First-principles data

PdCu3 in I4/mmm by DFT-r2SCAN => volumetric mass density 9.96 g/cc, energy relative to the most stable decomposition products -11 meV/atom, cohesive energy of the solid 4.04 eV per atom, DOS at the Fermi level 0.30 per eV per atom
VAgRb₂Se₄ in #72 by r²SCAN+rVV10 => volumetric mass density 4.60 g/cc, energy relative to the most stable decomposition products 38 meV/atom, cohesive energy of the solid 3.54 eV per atom
ZrTe₃ in #11 by r²SCAN+rVV10 => computed VBM–CBM gap 0.00 eV; vs lab value: band gap = 0 eV (monoclinic, a metal, no gap)
Cs₃AsTe₄(120) surface in #62 by r²SCAN+rVV10 => surface energy per unit area 0.26 J/m²
Zr₃B₄N in #166 by DFT-r2SCAN => computed VBM–CBM gap 0.00 eV
RuZr₇Sc(224̄3) surface in #146 by DFT-r2SCAN => surface energy per unit area 1.69 J/m²
Al₄Cu₃Si₄(150) surface in #72 by DFT-r2SCAN => surface energy per unit area 0.93 J/m²
NiGeSe in #198 by DFT-r2SCAN => bulk modulus B 112 GPa
In₄ZnSe₅ in #164 by DFT-HSE06 => computed VBM–CBM gap 1.39 eV
Hf₃Sc₂Lu₂O₁₂ in #2 by DFT-r2SCAN => V/N 12.2 Å³ per atom
Na7As in P4/mmm by DFT-r2SCAN (remark: the magnetic order is undecided) => magnetic moment 0.10 μB/atom
CrSnRuO6 in P42nm by r²SCAN+U => magnetic moment 0.00 μB/atom
ReMoV₂ in #225 by DFT-r2SCAN => magnetic moment 0.00 μB/atom
Mo₂MgO₆ in #136 by DFT-r2SCAN => bulk modulus B 181 GPa
Y₄Sb₃Te₅ in #25 by r²SCAN+rVV10 => volumetric mass density 6.67 g/cc, energy relative to the most stable decomposition products 30 meV/atom, cohesive energy of the solid 4.52 eV per atom, DOS at the Fermi level 0.15 per eV per atom
Be₁₂SiB₆ in #1 by DFT-r2SCAN => V/N 7.8 Å³ per atom
HfIn₇O₁₂ in #148 by DFT-r2SCAN => r2SCAN electron-phonon resistivity at 300 K in the lowest-resistivity direction 18.03 uOhm cm, r2SCAN electrical resistivity anisotropy ratio (max/min) 1.22, phonon-limited electrical resistivity at 77 K from the Ziman formula 0.80 uOhm cm, r2SCAN phonon-limited TCR at 300 K 0.501 % per K, r2SCAN Drude scattering time τ at 300 K 32.0 fs, intraband plasma energy at the r2SCAN level 2.73 eV
TiHf₅Ba₆O₁₈ in #12 by DFT-r2SCAN => optical dielectric constant calculated with r2SCAN 4.56
Al₂Rh₃Mg in #123 by Meep, on r²SCAN => wire-grid extinction ratio (ER) at λ = 248 nm 18.9 dB, WGP transmittance at 248 nm 45 %
Nb₅LuC₆ in #12 by DFT-r2SCAN => V/N 11.6 Å³ per atom
Zn2SeS in P-4m2, temperature: 300, mass of: Se, mass: 32.1 by Boltzmann equation in the hybrid HSE06, with Se's mass set to 32.1 => orientationally averaged κph at T = 300 K from the BTE with HSE06 force constants and an artificial mass for one element 27.35 W/mK, κL along the highest-κL direction with one element's mass modified (BTE, HSE06, 300 K) 27.44 W/mK, lattice thermal conductivity along the least conductive direction at 300 K (BTE, HSE06, atomic mass of one element changed) 27.16 W/mK, κph along the most conductive direction divided by κph along the least conductive at 300 K (Peierls–Boltzmann equation, HSE06, one element's mass artificially changed) 1.01, HSE06-BTE mean phonon thermal conductivity κph at 300 K with no isotope disorder and the mass of one element substituted 29.85 W/mK, mean relative phonon linewidth at 300 K (BTE, HSE06, one element's mass changed) 1.97 %
cubic antiperovskite AuCa₃N, temperature: 300 by PET-MAD, anharmonic (SCPH), static frequency at 300 K, on a structure that the potential relaxed and DFT didn't => static-limit frequency of the softest q = 0 optical phonon at 300 K from SCPH with a machine-learned force field 73 1/cm
KCuTe in P63/mmc by HSE06 with spin-orbit coupling => computed VBM–CBM gap 1.56 eV
PbMgNa in #129 by r²SCAN, from the optical spectrum => free-carrier plasma energy 4.57 eV
NiBa₃C₆ in #176 by DFT-r2SCAN => magnetic moment 0.00 μB/atom
Sb₂Se₂S in #62, temperature: 900, bands: hse06, carriers: electrons, doping: 19 by perturbation theory (r²SCAN) => electronic relative permittivity εel provided to AMSET 12.6
ordered Mg₀.₂Zn₀.₈S in #82, temperature: 300 by r²SCAN+rVV10 => c-axis phonon thermal conductivity κph at T = 300 K (Boltzmann transport equation, r²SCAN meta-GGA) 20.30 W/mK
Hf₂GdRbO₆ in #36 by derived from displacements and Berry phases for the dielectric response (r²SCAN) => mean polar phonon frequency 227 1/cm
ordered Sn₀.₅Ge₀.₅Se(101̄4) surface in #160 by DFT-r2SCAN => surface energy per unit area 0.24 J/m²
Cu2CdSiTe4 in I-4 by DFT-r2SCAN => volumetric mass density 5.76 g/cc, energy relative to the most stable decomposition products 28 meV/atom, cohesive energy of the solid 3.04 eV per atom; vs lab value: Cu2CdSiTe4 (stannite, I-42m): density = 5.86 g/cm³ (300 K, X-ray)
NOF₃ in #164 by the Bethe-Salpeter equation for an X-ray absorption spectrum (on r²SCAN's bands) => F K-edge XANES first-peak cross section (BSE) 4.56 Mb
cubic antiperovskite Ni₃MgC by r²SCAN, at 300 K with vibrations => V(300 K) from r2SCAN with phonon contributions 10.96 Å³ per atom